Within r2SCAN on HSE06 geometries, the Cu_Hf defect in HfSiO4 (I41/amd) (charge -1, spin 1, about C2v symmetry, nucleus: Cu with 6 O at 1.99 to 2.18 Å, part of the defect and with the most spin) (remark: transition-metal guests' couplings missed their lab check; much of the isotropic part may be the PAW potential's error; the orbital term is left out, and may be large) is found to have an isotropic ⁶³Cu hyperfine coupling a of -214 MHz. Cu on Y's site in cubic Y2O3 (Ia-3) (charge +2, spin 1, on the Y site with 6 O at a mean 2.28 Å, about C1 symmetry, nucleus: Cu with 4 O at 1.85 to 1.90 Å, part of the defect, 3.05 Å from the atom with the most spin) was studied in PBEsol on HSE06 geometries (remark: transition-metal guests' couplings missed their lab check; a lower, rearranged state exists), where its isotropic ⁶³Cu hyperfine coupling a equals -0.97 MHz and its axial ⁶³Cu hyperfine coupling b (A∥ = a + 2b) equals 6.89 MHz. Within DD-PBE0 on HSE06 geometries, the (Cu_i–Ba_Hf) defect complex in monoclinic HfO2 (charge 0, spin 1/2, about C1 symmetry, nucleus: Cu with 4 O at 1.90 to 1.93 Å and 2 Hf at 2.55 to 2.56 Å, part of the defect and with the most spin) (remark: transition-metal guests' couplings missed their lab check; much of the isotropic part may be the PAW potential's error; the orbital term is left out, and may be large) is found to have an isotropic ⁶³Cu hyperfine coupling a of -368 MHz.